First-principles data

compound  space group  case  theory  remark  result
amorphous InGaZnO4 of low density (5.24 g/cm³)  -  O vacancy holding one H (charge 0; as H on metal; the missing O was bonded to 2 In and 1 Ga; nearest metals Ga at 1.9 Å, In at 2.3 Å, In at 2.4 Å, In at 2.9 Å and Ga at 3.2 Å)  r2SCAN  not checked against measurements; a learned potential made the glass; this form is never the stable one in HSE06  standard deviation of the whole ESR pattern from In, Ga and H hyperfine splittings 678.6 mT; standard deviation of the whole ESR pattern from In, Ga and H hyperfine splittings (without the nucleus that adds most) 23.3 mT; participation ratio of the spin (as a share of a cell of about 170 atoms) 0.035
Be4(NO3)6O crystal  -  molecular crystal, space group Pa-3, 8 formula units per primitive cell  rev-vdW-DF2  this method missed its lab check on differences between like compounds; melting and decomposition are ignored; this functional's sublimation energies depend on the pseudopotentials  log10 of the vapor pressure in Pa (25 °C) -3.3; log10 of the vapor pressure in Pa (75 °C) -0.3; log10 of the vapor pressure in Pa (125 °C) 1.9; log10 of the vapor pressure in Pa (175 °C) 3.6; sublimation temperature at a vapor pressure of 1 Torr 404 K
amorphous Ga-Zn-O with Ga:Zn = 5:1  -  O atom (neighbours Ga at 1.91 Å (which has 4 O), Zn at 2.03 Å (4 O), Ga at 2.13 Å (5 O), Ga at 2.21 Å (5 O); 3.1 Å from the defect) at an O vacancy (charge +2; the missing O was bonded to 2 Ga and 1 Zn; nearest metals Zn at 2.2 Å, Ga at 2.4 Å, Ga at 2.9 Å, Zn at 3.3 Å and Ga at 3.3 Å)  r2SCAN with half a core hole  such values missed their lab check; a learned potential made the glass; includes a lasting rearrangement of the glass  shift of the onset of the O K-edge absorption (relative to the same atom without the defect) -0.21 eV; shift of the centroid of the O K-edge absorption (relative to the same atom without the defect) -0.32 eV
rupture of the Si–O bond of Si(NH2)(OH)2-OSiH3 (a model cluster for silicon oxynitride) by a water molecule with the aid of NH3 in aqueous solution  -  3 added explicit waters, c(etchant) = 1 mol/L, along the associative path  B3LYP-D4/C-PCM  this method missed its lab check; probably overstates the barrier, as another protonated group would leave first  Gibbs energy rise at 25 °C (between the two points that set ωB97M-V's barrier) 46.6 kJ/mol
gas-phase reaction ScBr3 + PH3 → Sc(PH2)Br2 + HBr  -  -  PBE0-D3(BJ)//ωB97X-D3(BJ)  the same calculation in ωB97M-V missed its lab check on transition metals' reaction enthalpies  reaction enthalpy at 298 K 151.8 kJ/mol
amorphous In-Zn-O with In:Zn = 1:1  -  O atom (bonded to 1 In and 3 Zn; 3.11 Å from the defect) at an O vacancy holding one H (charge +1; as H on metal; the missing O was bonded to 1 In and 3 Zn; nearest metals Zn at 2.0 Å, In at 2.2 Å, Zn at 2.3 Å, In at 3.0 Å and Zn at 3.1 Å)  LAK on r2SCAN geometries  such values missed their lab check; a learned potential made the glass; includes a lasting rearrangement of the glass  quadrupole coupling C_Q of ¹⁷O 2.75 MHz
amorphous multicomponent oxide with In, Ga and Zn cations in a mole ratio of 3:1:1  -  In atom (bonded to 6 O; 3.99 Å from the defect) at an O vacancy with one H 2.1 Å away (charge -1; as H on metal; the missing O was bonded to 1 In and 3 Zn; the metals nearest to the vacant site are Zn at 1.6 Å, Zn at 1.9 Å, In at 2.0 Å, Zn at 2.7 Å and Zn at 3.3 Å)  r2SCAN  such values missed their lab check, which had only other elements; a learned potential made the glass; it may ionize in a larger cell; metals trap two of the electrons, and in HSE06 such forms are almost never as stable as charge +1  quadrupole coupling C_Q of ¹¹⁵In 138 MHz; field-gradient asymmetry η 0.73
AlH3(N(CH3)3) adsorbed on Al/Ni-terminated NiAl(110) precovered with 3.0 Me-amd per nm²  -  1.64 nm² cell, Me-amd: N,N'-dimethylacetamidinate  RPBE//rev-vdW-DF2  the same calculation in rev-vdW-DF2 missed its lab check on clean surfaces; the clean surface's cell may differ in width; it binds differently on the clean surface  change in adsorption energy from the clean surface (positive if weaker) 1.19 eV
tetragonal Ti2N (dititanium nitride)  P4_2/mnm, no. 136  Br(i), another low-lying site, Br displaces N and occupies its site, adjacent to 6 Ti (host N off the lattice sites), 0.04 Å from the nearest ideal N site  PBEsol on rescaled r2SCAN geometries  not checked against measurements  relative energy (above r2SCAN's most stable site, which has Br next to 8 Ti and 4 N; without zero-point energy) -0.01 eV
bare Ni(111)  -  surface Ni atom (bonded to 9 Ni, and to Cl of the adsorbate; level with the adsorbate-free surface's top heavy atom; one of 3 alike) beside the adsorbed product of the step MoO2Cl2 → MoO2Cl* + Cl*, coverage 1.20 per nm²  r2SCAN+rVV10  the product may have lower forms  shortest bond length Ni-Ni 2.40 Å; longest bond length Ni-Ni 2.52 Å; bond length Ni-Cl (to the adsorbate) 2.30 Å
N vacancy near the Si3N4/polar-GaN interfaces  -  interface 2 between GaN (N face, (000-1)) and amorphous Si3N4, 2.2 Å into the Si3N4, 3 Si nearest neighbours  HSE06  one site in one model; a metastable level; a nearby site is lower; a lower state of another sort isn't counted; its rebonding leaves an atom further out short of a bond; not converged with the cell's size; this method missed its lab check  transition level above valence band of GaN (+3/+2) 1.72 eV; transition level below conduction band of GaN (+3/+2) 1.49 eV; transition level above valence band of amorphous Si3N4 (+3/+2) 1.37 eV; transition level below conduction band of amorphous Si3N4 (+3/+2) 3.08 eV
hexagonal lanthanum(III) oxide  P-3m1, no. 164  (N(O) + N(O)) complex, charge +3, spin 1/2, on the O site with 4 La at a mean 2.39 Å and the O site with 4 La at a mean 2.39 Å, about Ci symmetry, nucleus: La with 6 O at 2.34 to 2.64 Å and 1 N at 2.99 Å, 2.99 Å from the atom with the most spin, mean of 2 alike  DD-PBE0 on HSE06 geometries  -  net spin on the atom (in its Voronoi cell) 0.000 electrons
wurtzite gallium(III) nitride  -  (Mn(Ga) + F(i)) complex, charge 0, spin 3/2, about Cs symmetry, nucleus: Mn with 1 F at 1.82 Å and 4 N at 1.92 to 2.02 Å, part of the defect and with the most spin  DD-PBE0 on HSE06 geometries  transition-metal guests' couplings missed their lab check; the orbital term is left out, and may be large  isotropic ⁵⁵Mn hyperfine coupling a -93.3 MHz; axial ⁵⁵Mn hyperfine coupling b (A∥ = a + 2b) 19.9 MHz
amorphous multicomponent oxide with In, Ga and Zn cations in a mole ratio of 1:2:1  -  O atom (bonded to 1 In, 1 Ga and 1 Zn; 3.26 Å from the defect) at an O vacancy holding one H (charge +1; as H on metal; the missing O was bonded to 1 In, 1 Ga and 1 Zn; nearest metals Ga at 1.8 Å, Zn at 2.3 Å, In at 2.6 Å, Ga at 3.2 Å and Zn at 3.3 Å)  r2SCAN  such values missed their lab check; a learned potential made the glass  quadrupole coupling C_Q of ¹⁷O 4.98 MHz; field-gradient asymmetry η 0.49
amorphous SiO_x (x = 1.75) in a supercell of composition Si40O70  -  one He atom, at one cell's bottleneck, in a ring of 10 Si and 9 O atoms, centred 2.19 Å from the nearest atom of the undisturbed glass, closest contact He to O 2.36 Å  rev-vdW-DF2 on r2SCAN+rVV10 geometries  not checked against measurements; the glass is a bond-switching model  barrier to permeation (highest point of the easiest path through the glass, relative to the free gas) 0.32 eV; barrier to diffusion (highest point of the easiest path through the glass, relative to the lowest site) 0.37 eV
aqueous-phase hydrolysis of the Si-O linkage by H3O⁺ in the Si(OH)F2-OSiH3 cluster representing SiO2  -  1 further explicit water, etchant at 1 mol/L, associative path  ωB97M-V/SMD//B3LYP-D4  this method missed its lab check; with so few waters the separated reactants lie too high, so the etchant seems too reactive  Gibbs energy of the reactant complex relative to the separated reactants (25 °C) 30.2 kJ/mol; Gibbs energy of the first transition state relative to the separated reactants (Si-O forms, 25 °C) 60.3 kJ/mol; Gibbs energy of the first intermediate relative to the separated reactants (adduct, 25 °C) 57.3 kJ/mol; Gibbs energy of the second transition state relative to the separated reactants (H transfer, 25 °C) 102.1 kJ/mol; Gibbs energy of the second intermediate relative to the separated reactants (adduct, 25 °C) 81.9 kJ/mol; Gibbs energy of the third transition state relative to the separated reactants (Si-O breaks and H transfer, 25 °C) 82.0 kJ/mol
bare Ir(111)  -  N atom (in C4H12N2Ti; bonded to 2 C and Ti, and to Ir of the surface) of the adsorbed product of the step Ti(NMe2)3* → Ti(NMe2)2* + NMe2* (earlier: Ti(NMe2)4 dissociates at its bond to NMe2), coverage 0.98 per nm²  RPBE ΔSCF on r2SCAN+rVV10 geometries  its lab check passed, but had no case like this; the product may have lower forms  core-level N 1s binding energy (from the Fermi level, calibrated to one measured line) 398.52 eV
amorphous multicomponent oxide with In, Ga and Zn cations in a mole ratio of 3:2:1  -  In atom (bonded to 6 O; to 7 O without the defect; 3.73 Å from the defect) at an O vacancy holding one H (charge -1; as H on metal; the missing O was bonded to 1 In, 2 Ga and 1 Zn; nearest metals Ga at 1.8 Å, Ga at 2.2 Å, In at 2.5 Å, Ga at 3.0 Å and Zn at 3.2 Å)  r2SCAN  not checked against measurements; a learned potential made the glass; it may ionize in a larger cell; metals trap two of the electrons, and in HSE06 such forms are almost never as stable as charge +1; includes a lasting rearrangement of the glass; without the cell's charged background, about 0.2 eV higher per unit of positive charge; with the core hole its sign may differ  initial-state In 1s binding-energy shift (relative to its element's mean in the defect-free film) 0.01 eV; initial-state In 1s binding-energy shift (relative to the same atom without the defect) -0.25 eV
Ta at the coincidence interface of Cu(111) with Ta-terminated trigonal Ta2N(0001)  -  1 solute per 0.72 nm², 13:9 surface unit cell match, twist angle 13.9°, Ta2N strain -1.2% and -1.2%  r2SCAN  not checked against measurements; an idealized interface, with no sites tried inside the Ta2N; the conductor would break within itself first  free-surface segregation energy from a substitutional site in bulk Cu (negative if bound) (solute on the Ta2N fracture surface) 0.26 eV
tetragonal rutile stannic oxide  -  (Nb(Sn) + Va(Sn)) complex, charge -2, spin 1/2, about C1 symmetry, nucleus: Sn with 6 O at 2.04 to 2.08 Å, 3.98 Å from the atom with the most spin  DD-PBE0 on HSE06 geometries  -  net spin on the atom (in its Voronoi cell) 0.000 electrons
monoclinic ZrO2  P21/c  Ta on Zr's site next to interstitial H, charge -1, spin 1/2, about C1 symmetry, nucleus: O with 3 Zr at 2.09 to 2.25 Å, 1 H at 2.17 Å and 1 Ta at 2.17 Å, 2.17 Å from the atom with the most spin  PBEsol on HSE06 geometries  -  isotropic ¹⁷O hyperfine coupling a 2.51 MHz; axial ¹⁷O hyperfine coupling b (A∥ = a + 2b) -2.74 MHz; quadrupole coupling eQVzz/h of ¹⁷O -1.52 MHz; net spin on the atom (in its Voronoi cell) 0.029 electrons
an As dangling bond (backed by one Al, one Ga and one In) with added O near the interface of Al2O3 on As-terminated In0.5Ga0.5As(001)  -  0.8 Å into the In0.5Ga0.5As from interface 2, the lower As-terminated (001) face of In0.5Ga0.5As against Al2O3  HISS  one site in one model; the site was built around H, so may be tight; a lower structure may be missing; the passivant also bonds to other atoms; not checked against measurements  binding energy (positive if bound) relative to a free O atom (charge -1 before and after) 6.04 eV; binding energy (positive if bound) relative to a free O atom (Fermi level at the CBM of In0.5Ga0.5As) 6.04 eV
three-coordinated Ge defect (2 × Ge, 1 × O neighbors) near the interface of Ge(001) with SiO2  -  0.6 Å into the Ge from interface 1, total charge 0, reaction: Ge• + HCl → Ge-Cl + H  r2SCAN  one path at one site in one model; a route with other bond changes is lower; the released atom ends up bonded, not free; an end point may not be fully relaxed; may include a change elsewhere in the stack; more than one step, with one saddle converged; not checked against measurements  reverse barrier 0.67 eV
cubic Pt (platinum)  Fm-3m, no. 225  I(i), I at its most stable position, relative to I2 gas  r2SCAN+rVV10 on rescaled r2SCAN geometries  not checked against measurements; run without spin, though r2SCAN would give the crystal moments; the small cell strains the interstitial, raising its energy  solution energy (without zero-point energy) 7.47 eV; solution energy (with zero-point energy from r2SCAN) 7.50 eV
amorphous In-Zn-O with In:Zn = 1:3  -  In atom (bonded to 6 O; 3.23 Å from the defect) at an O vacancy holding two H (charge 0; as two H on metals; the missing O was bonded to 1 In and 3 Zn; nearest metals In at 2.0 Å, Zn at 2.1 Å, Zn at 2.1 Å, Zn at 2.3 Å and In at 3.3 Å)  LAK on r2SCAN geometries  such values missed their lab check, which had only other elements; a learned potential made the glass  quadrupole coupling C_Q of ¹¹⁵In 192 MHz
the aqueous cleavage of the Nb-N bond of NbO(OH)2-NHNbO(OH)2 (a cluster model of the oxidised surface of a nitride of Nb) by F⁻  -  3 further explicit waters, etchant at 1 mol/L, a path on which the metal first binds the new group  ωB97M-V/C-PCM//B3LYP-D4  this method missed its lab check; includes the metal's uptake of water; the metal may hold too few waters; forms with a further bridge, which can be much lower, were left out  Gibbs energy of the reactant complex relative to the separated reactants (25 °C) -101.3 kJ/mol; Gibbs energy of the first transition state relative to the separated reactants (Nb-F forms, 25 °C) -92.9 kJ/mol; Gibbs energy of the second transition state relative to the separated reactants (Nb-N breaks, 25 °C) -108.4 kJ/mol; Gibbs energy of the product complex relative to the separated reactants (25 °C) -180.9 kJ/mol
4H-silicon carbide  -  (Sc(Si) + Si(C)) complex, 4H polytype, charge 0, spin 1/2, on the quasi-cubic site of C and the quasi-cubic site of Si, about C3v symmetry, nucleus: Sc with 4 C at 2.07 to 2.28 Å and 4 Si at 2.53 to 2.63 Å, part of the defect, 2.53 Å from the atom with the most spin  PBEsol on HSE06 geometries  transition-metal guests' couplings missed their lab check  isotropic ⁴⁵Sc hyperfine coupling a 17.8 MHz; axial ⁴⁵Sc hyperfine coupling b (A∥ = a + 2b) 23.7 MHz
the gas-phase protolysis Hf(NH2)2F2 + NH3 → Hf(NH2)3F + HF  -  -  collision-limit rate theory on PBE0-D3(BJ)//ωB97X-D3(BJ)  the same calculation in ωB97M-V missed its lab check on rates; no saddle was found, and the real rate may be far lower  log10 of an upper bound on the rate constant in cm³ molecule⁻¹ s⁻¹ (100 °C, high-pressure limit) -25.4; log10 of an upper bound on the rate constant in cm³ molecule⁻¹ s⁻¹ (200 °C, high-pressure limit) -22.0; log10 of an upper bound on the rate constant in cm³ molecule⁻¹ s⁻¹ (300 °C, high-pressure limit) -19.7; log10 of an upper bound on the rate constant in cm³ molecule⁻¹ s⁻¹ (400 °C, high-pressure limit) -18.1
short-circuited NiAl(001)/Zn0.67Mg0.33O(0001)/NiAl(001) capacitor with a wurtzite film and Ni-terminated electrodes  -  film thickness: 8 cation planes, alloy order: zigzag minority-cation chains, electrodes: CsCl-type NiAl strained to the film, interfaces: abrupt, single domain  r2SCAN+rVV10  not checked against measurements; a band edge is near the Fermi level in r2SCAN+rVV10, so carriers may spill into the film  out-of-plane polarization in the film's middle as a share of the bulk's 101 %
ordered Hf0.5Zr0.5O2  Pc, no. 7  (La(Hf) + Va(O)) complex, atomically ordered alloy, global-minimum geometry for each charge state q  HSE06  not checked against measurements  transition level above valence band (0/-1) 4.54 eV; pressure coefficient of the transition level's height above the valence band (0/-1) 7 meV/GPa; pressure coefficient of the transition level's depth below the conduction band (0/-1) 4 meV/GPa
zinc-blende InP  F-43m  Cr migration by the interstitial mechanism, path: the lowest for long-range travel, charge +1  r2SCAN  this method missed its lab check  lowest principal value of the saddle's elastic dipole less the ground state's orientation average (positive if it expands the crystal) -0.9 eV; middle principal value of the saddle's elastic dipole less the ground state's orientation average (positive if it expands the crystal) -0.1 eV; highest principal value of the saddle's elastic dipole less the ground state's orientation average (positive if it expands the crystal) 0.3 eV
Pt interstitial in a-Ti38B25N37  -  inserted into the largest voids, then relaxed, average over sites  PBEsol on r2SCAN geometries  the same calculation in r2SCAN missed its lab check; a learned potential made the glass; other atoms move most in some hops; some hops don't start from their lowest state; single hops understate the barrier to diffusion  barrier of the easiest single hop 1.26 eV; solution energy at the easiest hop's saddle (against bulk Pt) 1.65 eV